Simulation summary

crystal; case; functional; remark; energy difference from the wurtzite phase, E − E_wurtzite [meV per formula unit]
zincblende GaN with 16.7% Sb cation substitution; stress-free, Ga₄₀Sb₈N₄₈ SQS supercell, one configuration; r2SCAN; "not checked against measurements; sensitive to the k-mesh or electronic state"; 4.8
gallium-doped, cation-deficient ZnO, hexagonal BN-like polymorph with planarity enforced, 12.5% dopant and 6.25% compensating vacancies on cation sites; stress-free, Zn₃₉Ga₆O₄₈ SQS supercell, one configuration; r²SCAN+rVV10; not checked against measurements; 63.0